DFT results

ZnMn3Te4 (P-3m1) by PBE -> enthalpy of formation -0.06 eV atom⁻¹